Calculated properties

Within PBE+D3(BJ), Bi$_2$TaSe$_3$ (space group No. 156) is found to have a calculated band gap of 0.00 eV.
PbSiAs$_2$ (space group No. 160) was studied in optB86b-vdW, where its calculated band gap equals 0.00 eV.